Computed values

| compound | symmetry | system | functional | remark | result |
|---|---|---|---|---|---|
| free-standing (001) slab of monoclinic (P21/c) HfO2 with 6 cation layers | - | 2×1 cell, bare, doped with 2 Y for Hf and 1 O vacancy per 53 Å² cell, dopants in the middle layers | r2SCAN+rVV10 | not checked against measurements; the doped film is only metastable; the k-mesh can miss a band edge | depth of the valence band maximum below the higher of the two surface vacuum levels 7.41 eV; ionisation potential referenced to the lower of the two faces' vacuum levels 7.26 eV; electron affinity E_ea of the termination with the higher vacuum energy 3.56 eV; electron affinity of the surface with the lower vacuum level 3.41 eV; calculated E_g (counting any surface states) 3.86 eV |
| the reactant complex of the gas-phase reaction HfCpCl3 + cyclo[OSiH2OSiH2] → Hf(OSiH2OSiH2(cyclo[CHCHCHCHCH]))Cl3 | - | singlet; second reactant: a molecular model of a siloxane ring of two Si; surface modeled: silica | ωB97M-V//ωB97X-D3(BJ) | not checked against measurements | relative enthalpy at 298 K (vs. separated reactants) -75.9 kJ mol⁻¹ |
| gallium zinc oxide (amorphous, 5 Ga per 1 Zn) | - | Ga atom (bonded to 5 O; 2.65 Å from the defect) at interstitial H (charge -1; as a hydroxyl; nearest metals Ga at 2.5 Å, Ga at 2.6 Å, Ga at 2.6 Å, Ga at 2.7 Å and Ga at 2.8 Å) | LAK on r2SCAN geometries | such values missed their lab check; a learned potential made the glass; metals trap two of the electrons, and in HSE06 such forms are almost never as stable as charge +1 | NQCC C_Q for Ga-71 19.1 MHz |
| amorphous SiO2 with 4.1 OH per nm² | - | reaction O-H* + Mo(cht)(CO)3 → O-Mo(CO)3(cht·H)* (Mo(cht)(CO)3 = tricarbonyl(cycloheptatriene)molybdenum) at a full inhibitor layer of acetic acid (bound by AcOH + OH* → C2H3O2* + H2O; 3.4 per nm²), less one molecule per cell,, 1.45 nm² cell | ωB97M-V//r2SCAN+rVV10 | not checked against measurements; one patch of a glass that a learned potential made; the slab has a lower form | ΔE‡ relative to the separated reactants 0.65 eV; activation energy from the adsorbed state 1.49 eV; shift of the transition-state energy by the inhibitor, inhibited less uninhibited surface, each at its best site 0.62 eV; reaction energy from the separated reactants to the adsorbed products -0.52 eV |
| free-standing (011) slab of monoclinic (P21/c) ZrO2 with 8 cation layers | - | 2×1 surface cell, no adsorbates | one-shot HSE06 on r2SCAN+rVV10 orbitals and geometries | not checked against measurements; the k-mesh can miss a band edge | average ionization potential of the two surfaces 7.06 eV; mean electron affinity of the two faces 1.68 eV; calculated E_g (counting any surface states) 5.38 eV |
| deposition of TiSi2(s) from TiCl4(g) and 2 Si2H6(g), releasing 2 SiCl2(g) and 6 H2(g) | - | - | CCSD(T) with measured sublimation enthalpies and rev-vdW-DF2's formation energy of the solid | - | Δ_rH(298 K) 1.58 eV |
| the reaction Ta(CO)4* → Ta(CO)3* + CO* on Si-terminated TaSi2(10-12) | - | - | harmonic transition-state theory on optB88-vdW//rev-vdW-DF2 | the same calculation in rev-vdW-DF2 missed its lab check on barriers; the surface itself rearranges; the barrier may be too low, as DFT didn't follow the whole path | log10(k_1/s⁻¹), forward step, T = 200 °C 10.3; log10(k_1/s⁻¹), forward step, T = 300 °C 10.8; log10(k_1/s⁻¹), forward step, T = 400 °C 11.2 |
| gas-phase reaction Al(CH3)2Cp → Al(CH2)Cp + CH4 | - | - | r2SCAN-D4//PBE0-D3(BJ) | not checked against measurements | enthalpy of reaction at 298 K 227.4 kJ mol⁻¹ |
| V2AlC | P63/mmc | Ru migration by the vacancy mechanism, on Al's site, paired with a vacancy of Al | optB86b-vdW on r2SCAN geometries | not checked against measurements | impurity–vacancy binding energy (positive if attractive) -0.06 eV |
| atomic H on the Ni-terminated δ-Ni2Si(100) surface | - | axes b < a < c, 1.9 H atoms/nm², most stable site | r2SCAN+rVV10 on rescaled rev-vdW-DF2 geometries | the same calculation in rev-vdW-DF2 missed its lab check on pure metals; the clean slab may be magnetic | dissociative adsorption energy of gaseous H2 per H atom (negative for exothermic adsorption) -0.40 eV |
| CoAl | Pm-3m | free-standing 3.02 nm thick (111) film, 37 atomic layers, both faces Al-terminated, 300 K, current along [10-1] | r2SCAN on rescaled PBEsol geometries | not checked against measurements | Sharvin conductance per unit width 14.2 G₀/nm; area-normalized ballistic conductance 0.366 ×10¹⁵ S/m²; per-area ballistic conductance ratio (G/A)/(G/A)_bulk 0.964; bulk-normalized conductivity (CRTA, same τ as bulk) 0.699 |
| a-InGaZnO4 with OH coverage of 6.9 nm⁻² | - | N atom (bonded to 2 H and N, and to Ga of the surface; donating 2 H bonds to O) of intact adsorbed N2H4, adsorption density 0.86 nm⁻² | r2SCAN on r2SCAN+rVV10 geometries | one small patch, and a learned potential made the glass; the surface is metastable, as it has a lower form | initial-state Bader charge of N (no core hole) -0.90 e; q_Bader(N) with the core hole (hole charge included) -0.98 e; core-hole-induced increase in the adsorbate's Bader electron count (overestimates CT) 0.27 |
| gaseous BrF2⁻ | - | singlet, anion of: bromine difluoride | ωB97X-D3(BJ) | - | net atomic charge of bromine in the Hirshfeld scheme -0.13 e; Hirshfeld partial charge on each fluorine atom -0.44 e |
| amorphous In-Zn oxide (In:Zn = 5:1) | - | H atom (neighbours Zn at 1.75 Å (which has 4 O), In at 2.10 Å (4 O); nearest O at 2.29 and 2.43 Å) at interstitial H (charge 0; as H on metal; nearest metals Zn at 1.7 Å, In at 2.1 Å, In at 3.0 Å, In at 3.1 Å and In at 3.2 Å) | r2SCAN meta-GGA | a learned potential made the glass; the structure isn't a minimum in HSE06; this form is never the stable one in HSE06 | N_s↑ − N_s↓ in the atom's PAW sphere 0.164 electrons |
| polar orthorhombic (Pca21) Hf0.5Zr0.5O2 with Mg on 3.12% of the cation sites and compensating vacancies on 1.56% of the O sites | - | (001) film at -3% biaxial strain, one quasi-random Zr16Hf15MgO63 cell, uniform polarization reversal with the polar and spacer layers swapping roles | r2SCAN+rVV10 | - | mean anion–cation relative displacement 0.588 Å; effective charge of an anion over its travel -2.07 e |
| wurtzite AlN | P63mc | O on N's site, charge +1, atom: Al with 3 N at 1.86 to 1.87 Å and 1 O at 1.95 Å, 2.0 Å from the defect | HSE06 ΔSCF on r2SCAN geometries | such values missed their lab check, which had only other elements | Al 2p core-electron binding energy shift (ΔCEBE) relative to the pristine lattice 1.21 eV |